Relaxed structures from a DFT study of the reaction Ga(C2H5)3(g) → Ga(C2H5)2* + C2H5* (dissociative adsorption) at the two atoms of one dimer (bare As and bare As) on clean InAs(001)-β2(2×4)

They can include metastable forms and reference structures, such as a clean host or a free molecule. Learned potentials proposed many of the starting structures, and made any amorphous part.

A slab (As56C6GaH39In44), relaxed in r2SCAN+rVV10 with the first 56 atoms held:
146
Lattice="17.2042 0 0 0 17.2042 0 0 0 27.5" pbc="T T F"
H 0.987 0 6
H 3.314 0 6
H 7.615 0 6
H 9.589 0 6
H 11.916 0 6
H 16.217 0 6
H 3.314 4.301 6
H 5.288 4.301 6
H 7.615 4.301 6
H 11.916 4.301 6
H 13.89 4.301 6
H 16.217 4.301 6
H 0.987 8.602 6
H 3.314 8.602 6
H 7.615 8.602 6
H 9.589 8.602 6
H 11.916 8.602 6
H 16.217 8.602 6
H 3.314 12.903 6
H 5.288 12.903 6
H 7.615 12.903 6
H 11.916 12.903 6
H 13.89 12.903 6
H 16.217 12.903 6
As 2.15 0 6.994
As 6.452 0 6.994
As 10.753 0 6.994
As 15.054 0 6.994
As 2.15 4.301 6.994
As 6.452 4.301 6.994
As 10.753 4.301 6.994
As 15.054 4.301 6.994
As 2.15 8.602 6.994
As 6.452 8.602 6.994
As 10.753 8.602 6.994
As 15.054 8.602 6.994
As 2.15 12.903 6.994
As 6.452 12.903 6.994
As 10.753 12.903 6.994
As 15.054 12.903 6.994
In 2.15 2.15 8.514
In 6.452 2.15 8.514
In 10.753 2.15 8.514
In 15.054 2.15 8.514
In 2.15 6.452 8.514
In 6.452 6.452 8.514
In 10.753 6.452 8.514
In 15.054 6.452 8.514
In 2.15 10.753 8.514
In 6.452 10.753 8.514
In 10.753 10.753 8.514
In 15.054 10.753 8.514
In 2.15 15.054 8.514
In 6.452 15.054 8.514
In 10.753 15.054 8.514
In 15.054 15.054 8.514
As 12.896 2.109 9.971
As 4.326 2.181 10.027
As 0.048 2.254 9.964
As 8.62 2.252 10.021
As 8.622 6.341 10.027
As 4.327 6.419 10.032
As 12.897 10.708 9.966
As 4.323 10.783 10.021
As 8.621 10.841 10.024
As 0.048 10.859 9.962
As 4.325 15.033 10.028
As 8.62 14.952 10.023
As 12.97 6.443 10.14
As 17.192 6.414 10.129
As 12.971 15.05 10.135
As 17.193 15.019 10.129
In 8.696 0.001 11.366
In 8.707 8.589 11.372
In 4.386 0.006 11.468
In 16.98 0.125 11.474
In 4.383 8.605 11.455
In 16.978 8.728 11.467
In 13.325 0.076 11.563
In 13.165 4.176 11.604
In 4.437 4.296 11.642
In 13.335 8.678 11.558
In 13.173 12.782 11.586
In 4.425 12.906 11.622
In 17.135 4.227 11.699
In 8.673 4.292 11.71
In 17.136 12.833 11.697
In 8.672 12.896 11.694
As 2.096 0.015 12.843
As 10.945 0.008 12.805
As 2.093 8.62 12.829
As 6.562 8.606 12.85
As 10.962 8.597 12.806
As 6.568 0.013 12.859
As 2.25 4.294 13.207
As 10.875 4.264 13.221
As 15.12 12.019 13.25
As 2.25 12.905 13.201
As 10.894 12.894 13.186
As 15.176 0.913 13.263
As 15.121 3.415 13.258
As 6.538 4.283 13.342
As 15.18 9.517 13.26
As 6.525 12.902 13.306
In 2.904 1.988 14.346
In 2.859 6.622 14.315
In 10.27 6.589 14.328
In 2.888 10.596 14.333
In 10.216 10.598 14.3
In 2.895 15.221 14.316
In 10.206 15.2 14.288
In 10.193 1.965 14.367
In 6.457 6.68 14.63
In 6.534 10.523 14.646
In 6.548 15.285 14.639
In 6.574 1.895 14.699
As 8.581 7.456 16.1
H 11.915 6.917 16.174
As 4.41 7.361 16.249
As 8.644 9.919 16.231
As 4.46 15.948 16.238
As 8.65 15.881 16.229
As 4.466 1.227 16.263
As 8.66 1.156 16.288
As 4.451 9.844 16.251
H 8.813 4.331 16.422
H 11.762 5.149 16.381
C 12.083 6.075 16.871
H 13.172 6.015 16.97
H 6.516 5.016 17.262
H 6.732 3.276 17.472
C 8.607 4.431 17.499
C 7.116 4.257 17.777
H 9.178 3.626 17.98
Ga 9.36 6.153 18.215
C 11.355 6.312 18.187
H 11.648 7.277 18.609
H 7.095 8.435 18.651
H 6.895 4.363 18.842
H 11.688 5.556 18.91
H 6.343 6.876 18.944
C 7.016 7.62 19.377
C 8.387 7.029 19.708
H 9.035 7.802 20.131
H 6.518 8.03 20.262
H 8.279 6.268 20.491

A slab (As56C6GaH39In44), relaxed in r2SCAN+rVV10 with the first 56 atoms held:
146
Lattice="17.2042 0 0 0 17.2042 0 0 0 27.5" pbc="T T F"
H 0.987 0 6
H 3.314 0 6
H 7.615 0 6
H 9.589 0 6
H 11.916 0 6
H 16.217 0 6
H 3.314 4.301 6
H 5.288 4.301 6
H 7.615 4.301 6
H 11.916 4.301 6
H 13.89 4.301 6
H 16.217 4.301 6
H 0.987 8.602 6
H 3.314 8.602 6
H 7.615 8.602 6
H 9.589 8.602 6
H 11.916 8.602 6
H 16.217 8.602 6
H 3.314 12.903 6
H 5.288 12.903 6
H 7.615 12.903 6
H 11.916 12.903 6
H 13.89 12.903 6
H 16.217 12.903 6
As 2.15 0 6.994
As 6.452 0 6.994
As 10.753 0 6.994
As 15.054 0 6.994
As 2.15 4.301 6.994
As 6.452 4.301 6.994
As 10.753 4.301 6.994
As 15.054 4.301 6.994
As 2.15 8.602 6.994
As 6.452 8.602 6.994
As 10.753 8.602 6.994
As 15.054 8.602 6.994
As 2.15 12.903 6.994
As 6.452 12.903 6.994
As 10.753 12.903 6.994
As 15.054 12.903 6.994
In 2.15 2.15 8.514
In 6.452 2.15 8.514
In 10.753 2.15 8.514
In 15.054 2.15 8.514
In 2.15 6.452 8.514
In 6.452 6.452 8.514
In 10.753 6.452 8.514
In 15.054 6.452 8.514
In 2.15 10.753 8.514
In 6.452 10.753 8.514
In 10.753 10.753 8.514
In 15.054 10.753 8.514
In 2.15 15.054 8.514
In 6.452 15.054 8.514
In 10.753 15.054 8.514
In 15.054 15.054 8.514
As 12.896 2.109 9.97
As 4.326 2.183 10.028
As 0.049 2.253 9.964
As 8.62 2.252 10.02
As 8.622 6.341 10.027
As 4.327 6.419 10.032
As 12.898 10.708 9.966
As 4.324 10.781 10.022
As 8.621 10.842 10.023
As 0.048 10.858 9.962
As 4.325 15.034 10.027
As 8.621 14.953 10.023
As 12.969 6.44 10.141
As 17.192 6.413 10.128
As 12.971 15.049 10.135
As 17.192 15.018 10.128
In 8.698 0.002 11.367
In 8.707 8.59 11.37
In 4.386 0.008 11.468
In 16.981 0.125 11.474
In 4.385 8.604 11.457
In 16.976 8.727 11.467
In 13.325 0.076 11.562
In 13.161 4.175 11.607
In 4.438 4.298 11.644
In 13.334 8.677 11.556
In 13.173 12.781 11.587
In 4.425 12.906 11.621
In 17.137 4.227 11.699
In 8.674 4.292 11.71
In 17.135 12.832 11.697
In 8.672 12.897 11.693
As 2.096 0.015 12.843
As 10.946 0.012 12.807
As 2.093 8.618 12.829
As 10.96 8.6 12.805
As 6.569 0.012 12.858
As 6.566 8.603 12.851
As 2.251 4.295 13.209
As 10.872 4.267 13.225
As 15.12 12.016 13.25
As 2.25 12.908 13.2
As 10.894 12.895 13.185
As 15.176 0.911 13.261
As 15.122 3.413 13.255
As 6.54 4.285 13.343
As 15.178 9.514 13.261
As 6.525 12.902 13.303
In 2.903 1.988 14.347
In 2.859 6.622 14.319
In 10.258 6.595 14.324
In 2.885 10.598 14.328
In 10.213 10.601 14.301
In 2.895 15.222 14.317
In 10.206 15.201 14.286
In 10.191 1.968 14.371
In 6.465 6.682 14.638
In 6.536 10.523 14.642
In 6.547 15.285 14.637
In 6.573 1.895 14.696
H 11.914 6.987 16.134
As 8.585 7.459 16.118
As 4.449 9.849 16.243
As 8.643 9.923 16.234
As 8.65 15.876 16.228
As 4.462 15.95 16.239
As 8.654 1.15 16.286
As 4.467 1.229 16.263
H 11.845 5.211 16.326
As 4.411 7.366 16.251
H 8.858 4.322 16.384
C 12.132 6.148 16.819
H 13.224 6.137 16.897
H 6.589 5.105 17.262
H 6.724 3.351 17.406
C 8.654 4.414 17.461
C 7.158 4.3 17.743
H 9.193 3.586 17.936
C 11.418 6.34 18.149
Ga 9.433 6.109 18.204
H 11.683 7.311 18.577
H 6.949 4.381 18.813
H 11.789 5.589 18.858
H 9.056 9.015 19.346
H 7.408 7.07 19.424
C 8.458 6.95 19.711
C 9.046 8.286 20.161
H 8.457 6.236 20.543
H 10.08 8.174 20.499
H 8.483 8.733 20.987

A slab (As56C6GaH39In44), relaxed in r2SCAN+rVV10 with the first 56 atoms held:
146
Lattice="17.2042 0 0 0 17.2042 0 0 0 27.5" pbc="T T F"
H 0.987 0 6
H 3.314 0 6
H 7.615 0 6
H 9.589 0 6
H 11.916 0 6
H 16.217 0 6
H 3.314 4.301 6
H 5.288 4.301 6
H 7.615 4.301 6
H 11.916 4.301 6
H 13.89 4.301 6
H 16.217 4.301 6
H 0.987 8.602 6
H 3.314 8.602 6
H 7.615 8.602 6
H 9.589 8.602 6
H 11.916 8.602 6
H 16.217 8.602 6
H 3.314 12.903 6
H 5.288 12.903 6
H 7.615 12.903 6
H 11.916 12.903 6
H 13.89 12.903 6
H 16.217 12.903 6
As 2.15 0 6.994
As 6.452 0 6.994
As 10.753 0 6.994
As 15.054 0 6.994
As 2.15 4.301 6.994
As 6.452 4.301 6.994
As 10.753 4.301 6.994
As 15.054 4.301 6.994
As 2.15 8.602 6.994
As 6.452 8.602 6.994
As 10.753 8.602 6.994
As 15.054 8.602 6.994
As 2.15 12.903 6.994
As 6.452 12.903 6.994
As 10.753 12.903 6.994
As 15.054 12.903 6.994
In 2.15 2.15 8.514
In 6.452 2.15 8.514
In 10.753 2.15 8.514
In 15.054 2.15 8.514
In 2.15 6.452 8.514
In 6.452 6.452 8.514
In 10.753 6.452 8.514
In 15.054 6.452 8.514
In 2.15 10.753 8.514
In 6.452 10.753 8.514
In 10.753 10.753 8.514
In 15.054 10.753 8.514
In 2.15 15.054 8.514
In 6.452 15.054 8.514
In 10.753 15.054 8.514
In 15.054 15.054 8.514
As 12.896 2.102 9.969
As 4.325 2.175 10.024
As 8.621 2.245 10.02
As 0.049 2.253 9.964
As 8.622 6.342 10.025
As 4.325 6.424 10.029
As 12.896 10.707 9.968
As 4.323 10.789 10.021
As 0.049 10.858 9.964
As 8.621 10.851 10.022
As 4.327 15.032 10.031
As 8.62 14.952 10.027
As 12.969 6.441 10.139
As 17.192 6.413 10.128
As 12.97 15.044 10.137
As 17.193 15.017 10.129
In 8.692 -0.002 11.375
In 8.694 8.595 11.361
In 4.393 0.004 11.473
In 16.983 0.124 11.474
In 4.373 8.61 11.454
In 16.978 8.727 11.469
In 13.327 0.07 11.564
In 13.173 4.172 11.594
In 4.434 4.295 11.628
In 13.332 8.675 11.558
In 13.167 12.777 11.595
In 4.43 12.907 11.631
In 17.138 4.227 11.699
In 8.671 4.289 11.702
In 17.137 12.832 11.699
In 8.67 12.898 11.702
As 2.099 0.015 12.841
As 2.09 8.619 12.838
As 6.557 8.613 12.839
As 10.95 8.598 12.801
As 10.947 17.201 12.808
As 6.569 0.035 12.874
As 2.254 4.3 13.203
As 10.885 4.252 13.212
As 2.252 12.909 13.206
As 10.884 12.881 13.208
As 15.178 0.91 13.262
As 15.123 3.413 13.255
As 6.532 4.282 13.321
As 15.177 9.515 13.26
As 15.121 12.017 13.252
As 6.53 12.906 13.322
In 2.901 1.993 14.34
In 2.876 6.622 14.319
In 10.254 6.572 14.286
In 2.89 10.598 14.336
In 10.201 10.58 14.324
In 2.897 15.226 14.322
In 10.204 15.197 14.304
In 10.196 1.96 14.359
In 6.483 6.674 14.605
In 6.552 15.301 14.646
In 6.564 1.922 14.724
In 6.541 10.513 14.652
As 8.605 7.39 16.103
As 4.443 7.363 16.24
As 8.653 15.905 16.245
As 4.461 15.96 16.245
As 4.45 1.241 16.27
As 8.66 1.18 16.287
As 4.457 9.845 16.251
As 8.64 9.857 16.256
H 7.87 4.049 16.691
H 10.877 5.019 16.844
H 6.324 4.824 17.065
C 7.273 4.489 17.504
H 10.24 3.654 17.751
C 10.809 4.584 17.851
H 11.83 4.313 18.143
H 6.492 2.563 18.24
Ga 8.27 6.019 18.341
C 7.013 3.456 18.604
C 10.14 5.544 18.83
H 10.733 6.457 18.945
H 7.948 3.114 19.058
H 6.222 7.378 19.073
H 7.679 8.326 19.295
H 6.4 3.878 19.405
C 7.254 7.328 19.435
H 10.102 5.086 19.826
C 7.284 6.955 20.921
H 6.848 5.968 21.102
H 8.306 6.927 21.305
H 6.727 7.668 21.536
